β-Ga2O3, Os-on-Ga substitution (OsGa), on the Ga site with 6 O neighbours at a mean 2.00 Å, net spin 3 μB at charge +2 and 2 μB at charge +1 by HISS (remark: the host also self-traps holes; such values missed their lab check) => classical (Franck-Condon) emission energy for radiative hole capture at charge +1 1.39 eV, E_opt (vertical), hole photoionization to the valence band from charge +2 3.30 eV
monoclinic HfO2, C-vacancy pair (CO–VO), on the O site with 3 Hf neighbours at a mean 2.08 Å and the O site with 3 Hf neighbours at a mean 2.08 Å, net spin 1 μB at charge +3 and 0 μB at charge +2, in a metastable form at charge +2 by HSE06 (remark: it has rearranged away from the named sites; one charge is never the lowest (negative U); such energies were too low in their lab check) => classical (Franck-Condon) emission energy for radiative electron capture at charge +3 1.76 eV, vertical optical ionization energy, electron to the conduction band, initial charge state +2 4.14 eV
4H-SiC in No. 186, P-vacancy pair (PSi–VSi), on the hexagonal site of Si and the quasi-cubic site of Si, net spin 1 μB at charge -2 and 0 μB at charge -3 by HISS (remark: such values missed their lab check) => classical (Franck-Condon) emission energy for radiative electron capture at charge -2 0.09 eV, vertical optical ionization energy, electron to the conduction band, initial charge state -3 1.03 eV, classical (Franck-Condon) emission energy for radiative hole capture at charge -3 2.65 eV, E_opt (vertical), hole photoionization to the valence band from charge -2 3.59 eV
GaN, P-H pair (P_N–H_i), net spin 1 μB at charge 0 and 0 μB at charge -1, in a metastable form at charge 0 by DD-r²SCAN (remark: one charge is never the lowest (negative U); such values missed their lab check) => classical (Franck-Condon) emission energy for radiative electron capture at charge 0 0.73 eV, vertical optical ionization energy, electron to the conduction band, initial charge state -1 2.39 eV, classical (Franck-Condon) emission energy for radiative hole capture at charge -1 1.30 eV, E_opt (vertical), hole photoionization to the valence band from charge 0 2.96 eV
monoclinic ZrO2, Tc-on-Zr substitution (TcZr), net spin 2 μB at charge -3 and 1 μB at charge -4, in a metastable form at charge -4 by HISS (remark: one charge is never the lowest (negative U); the spin is unsure; a lower electronic state was found; one charge would lose its carrier to a band; the host also self-traps holes; such values missed their lab check) => classical (Franck-Condon) emission energy for radiative hole capture at charge -4 4.78 eV